Ta2SiC in P4/mmm | DFT (PBE) (remark: without LO-TO splitting) | highest zone-center phonon frequency 482 cm⁻¹